DFT results

| compound | symmetry | method | formation energy from the elements [eV per atom] |
|---|---|---|---|
| CoAuSn$_{2}$ | P-3m1 | DFT (r2SCAN) | -0.03 |
| ZrNbFe | Amm2 | DFT (r2SCAN) | -0.01 |
| BaSrPdGa | R3m | r2SCAN+rVV10 | -0.53 |
| AgZn$_{4}$Ga | C2/c | DFT (r2SCAN) | 0.07 |
| C$_{5}$H$_{6}$O$_{2}$ | P2$_{1}$2$_{1}$2$_{1}$ | r2SCAN+rVV10 | -0.33 |
| MoNi$_{14}$Ge | P4/mmm | DFT (r2SCAN) | -0.02 |
| KHg(HF$_{2}$)F$_{4}$ | P-1 | DFT (r2SCAN) | -1.69 |
| Zr$_{8}$CuAg$_{3}$ | P4/mmm | DFT (r2SCAN) | -0.11 |
| Sr$_{3}$Zn$_{4}$Sn$_{2}$ | C2/m | DFT (r2SCAN) | -0.48 |
| Li$_{4}$Dy$_{3}$YS$_{8}$ | R-3m | DFT (r2SCAN) | -2.12 |
| CsRb$_{2}$Ga$_{9}$ | I-4m2 | DFT (r2SCAN) | -0.22 |
| Hf$_{2}$ZnSi$_{2}$ | C2/m | DFT (r2SCAN) | -0.62 |